Simulation summary

Crystal & Symmetry & System & Functional & Remark & Result & measured \\
\hline
Al$_{3}$PAsSb & No. 156 & - & TASK & - & effective mass of electrons 0.35 m_0 & - \\
Zn$_{2}$SnSiN$_{4}$ & No. 82 & +2% biaxial (001) strain at constant perpendicular cell length & TM & - & calculated band gap 1.26 eV & - \\
In$_{3}$GaP$_{4}$ & No. 115 & - & vdW-DF2 & - & atomic volume 26.9 Å3/atom & - \\
Ti$_{3}$Mo$_{4}$ & No. 166 & - & EAM (force field) & - & C44 77.76 GPa; VRH Poisson's ratio 0.290; v$_{L}$ (polycrystal) 6.192 km s⁻¹; transverse elastic wave velocity in the polycrystal 3.368 km s⁻¹; Debye temperature derived from elastic moduli 440.9 K & - \\
Al1 As2 Ga2 In1 N2 & Pm & under biaxial strain of +1.5% in the (001) plane & PBEsol+D3(BJ) & - & calculated band gap 0.00 eV & - \\
ZnTe & R3m & - & hybrid DFT (HSE06) & - & calculated band gap 2.25 eV & ZnTe (F-43m): band gap = 2.3 eV (300 K) \\
Zr$_{6}$Ti$_{4}$CuAg & No. 139 & - & hybrid DFT (HSE06) & - & atomic volume 19.9 Å3/atom & - \\
LiRhF4 & Cmmm & -1.2% uniaxial strain along [010] & AM05 & - & calculated band gap 0.93 eV & - \\
Mo$_{2}$Cu & No. 139 & - & hybrid DFT (HSE06) & - & density of states within about 0.2 eV of the Fermi energy 0.800 states/eV per atom; average band velocity magnitude at E$_{F}$ 3.657 10⁵ m/s & - \\
MgYZr$_{2}$C & No. 123 & - & DFT (LDA) & - & density of states within about 0.2 eV of the Fermi energy 0.768 states/eV per atom & - \\
orthorhombic barium silicide & - & - & rev-vdW-DF2 & doubtful: it includes the strain energy of another functional's geometry & formation energy -0.34 eV atom⁻¹ & formation enthalpy = -36.6 kcal/mol, or -0.529 eV/atom (298 K) \\
TaCuGe & No. 129 & - & SevenNet-l3i5 (machine-learned potential) & - & atomic volume 14.9 Å3/atom & - \\
Mo$_{4}$Sn$_{3}$PbO$_{16}$ & No. 146 & - & DD-RSH-CAM & - & calculated band gap 5.43 eV & - \\
ZrAuAl$_{2}$ & No. 123 & - & DFT (LDA) & - & density of states within about 0.2 eV of the Fermi energy 0.388 states/eV per atom; average band velocity magnitude at E$_{F}$ 6.165 10⁵ m/s & - \\
Hf$_{2}$Ti$_{2}$CN & No. 65 & - & DFT (r2SCAN) & - & atomic volume 14.2 Å3/atom & - \\
Ag$_{2}$CdGeTe$_{2}$Se$_{2}$ & No. 5 & under biaxial strain of -1.5% in the (100) plane & HSE12 & - & calculated band gap 1.02 eV & - \\
YZn$_{2}$Ga$_{2}$ & No. 139 & at p = 4.5 GPa & vdW-DF3-opt2 & - & atomic volume 17.0 Å3/atom & - \\
P$_{4}$Se$_{3}$ (tetraphosphorus triselenide) & No. 62 & - & rVV10 & - & calculated band gap 1.30 eV & - \\
Ta$_{3}$AgAu$_{2}$ & No. 12 & - & DFT (r2SCAN) & - & density of states within about 0.4 eV of the Fermi energy 0.719 states/eV per atom; shear modulus (VRH average) 74.96 GPa; Young's modulus (Voigt–Reuss–Hill average) 199.8 GPa; highest Γ-point phonon frequency of the simulation cell 168.7 cm^-1; enthalpy of mixing ΔH$_{mix}$ from the P4/mmm end members TaAu and TaAg -15.31 meV/atom; VRH Poisson's ratio 0.332 & - \\
Lu2CrO6 & I-42m & +3% shear strain between [110] and [001] & DFT-PBEsol & - & static dielectric constant κ 12.9 & - \\
Sn$_{3}$S$_{5}$Se & No. 157 & under biaxial strain of +1.5% in the (0001) plane & r2SCAN+D3(BJ) & - & atomic volume 24.0 Å3/atom & - \\
CsRb$_{2}$LuI$_{6}$ & No. 146 & - & r2SCAN+D3(BJ) & doubtful & effective mass of electrons 2.13 m_0 & - \\
TiPt$_{3}$S$_{6}$Se$_{2}$ & No. 156 & - & rVV10 & - & atomic volume 20.2 Å3/atom & - \\
HgP$_{2}$ & No. 33 & - & DFT (r2SCAN) & - & atomic volume 23.1 Å3/atom & - \\
Ni$_{5}$Al$_{3}$ & No. 65 & +3% biaxial (010) strain at constant perpendicular cell length & EAM (force field) & - & lowest q = 0 optical phonon frequency ν$_{opt}$ (minus sign if imaginary) 100.6 cm^-1 & - \\
ZrHfS$_{3}$Te & No. 156 & under biaxial strain of -0.5% in the (0001) plane & r2SCAN+rVV10 & without LO-TO splitting & top zone-centre optical mode 327 cm^-1 & - \\
ZrTeS$_{4}$ & No. 10 & shear strain of +1.8% between the [100] and [010] directions & r2SCAN+D3(BJ) & - & lowest q = 0 optical phonon frequency ν$_{opt}$ (minus sign if imaginary) 25.99 cm^-1 & - \\
NiPt$_{2}$Co & No. 123 & - & HSE12 & - & density of states within about 0.4 eV of the Fermi energy 0.347 states/eV per atom; spin polarization around the Fermi energy -48.30 %; maximum site-projected spin moment 2.456 Bohr magnetons & - \\
CuZr2N & R3m & - & PET-OMat-S (machine-learned potential) & - & C44 38.84 GPa; VRH Poisson's ratio 0.338; v$_{L}$ (polycrystal) 5.298 km s⁻¹; transverse elastic wave velocity in the polycrystal 2.619 km s⁻¹; Debye temperature derived from elastic moduli 350.3 K & - \\
Ca$_{6}$AlGa$_{3}$As$_{8}$ & No. 1 & - & hybrid DFT (HSE06) & - & calculated band gap 1.37 eV & - \\
TiNbTaN3 & Cm & - & DFT-PBEsol & - & density of states within about 0.2 eV of the Fermi energy 0.526 states/eV per atom; shear modulus (VRH average) 212.7 GPa; Young's modulus (Voigt–Reuss–Hill average) 523.0 GPa; Drude ħω_p (rms average over x, y and z) 3.296 eV; directionally averaged resistivity–mean free path product 14.07 10⁻¹⁶ Ω m²; VRH Poisson's ratio 0.229 & - \\
Ti$_{3}$Mo & No. 38 & - & DFT-PBEsol & - & formation energy -0.02 eV atom⁻¹ & - \\